1. hydroxylated wurtzite ZnO(0001), with 5.6 bridging OH per nm², C atom (in C6H16NSi; bonded to H, N and 2 C; one of 2 alike) of reacted SiH3(NiPr2) (split into C6H16NSi (on O) and H (on Zn)), coverage 0.92 per nm²: r²SCAN ΔSCF on r²SCAN+rVV10 geometries (remark: its lab check passed, but had no case like this; the slab has an unscreened polarization field; the slab's own field lowers the top's lines by roughly 0.2 eV against the substrate's; other products may be lower) binding energy E<sub>b</sub> of the carbon 1s level with respect to the vacuum level of the surface without adsorbates (calibrated to one measured line) 289.43 eV